## Fe4Al3 (space group I4/mmm)
r²SCAN results
net magnetic moment μ: 0.0 μB per atom